r2SCAN meta-GGA gives interstitial S at a high-Σ asymmetric grain boundary in bcc Mo (Σ75, (3 -4 0)/(2 -11 10), 52.2°) (site ranked 49 of 93 by stability with a machine-learned interatomic potential (1 = most stable), 0.67 solute atoms/nm²) (remark: not checked against measurements) a segregation energy from its most stable site in bulk Mo (negative if bound) of -0.74 eV. r2SCAN meta-GGA gives Cl diffusion along the coincidence interface of Mo(110) with bcc Ta(110) (matched at 9:8 surface cells, rotated by 19.5°, Ta strained by 1.1% and 1.1%) (remark: this method missed its lab check; an idealized interface; metastable, as the host can rebuild around the defect; the defect probably lies lower away from the interface; an atom of the conductor has entered the other material) a segregation energy from its most stable site in bulk Mo (negative if bound) of -1.85 eV. GGA-PBEsol predicts that P diffusion along the Mo(110)/Ti-terminated TiN(111) coincidence interface (14:13 coincidence cell, rotation angle 0.8°, TiN strained by 0.2% and -2.7%) (remark: the same calculation in r2SCAN missed its lab check; an idealized interface) has a segregation energy from its most stable site in bulk Mo (negative if bound) of -0.77 eV. GGA-PBEsol gives Ti diffusion along the coincidence interface of Mo(110) with β-Si₃N₄(0001) (15:2 coincidence cell, rotation angle 19.5°, Si₃N₄ strained by 3.6% and 1.5%) (remark: the same calculation in r2SCAN missed its lab check; an idealized interface) a segregation energy from its most stable site in bulk Mo (negative if bound) of -0.59 eV.